Computed values

When Sn-doped AlN (P63mc, 2.78% of Al sites substituted, 1.3×10²¹ cm⁻³) (periodic array of neutral dopants, at the undoped r2SCAN lattice, no spin-orbit coupling) is calculated with r2SCAN (remark: not checked against measurements), the total magnetization per dopant atom is 1 Bohr magnetons, the magnetic moment of the tin atom is 0.18 Bohr magnetons and the magnetic moment on the ligands of Sn is 0.47 Bohr magnetons.